* CuGeOS [P4/nmm]: TM (remark: doubtful: it includes the strain energy of another functional's geometry) E_f -0.48 eV/atom